PbSnF₄ (#4) by r2SCAN meta-GGA -> net spin moment 0.0 Bohr magnetons per atom
LiTl₃Mo₂O₈ (#186) by r2SCAN meta-GGA -> net spin moment 0.0 Bohr magnetons per atom
ScTi2ZnAl6 (Cmmm) by r2SCAN meta-GGA -> net spin moment 0.0 Bohr magnetons per atom
La2PtI2 (P-3m1) by vdW-DF-cx -> net spin moment 0.0 Bohr magnetons per atom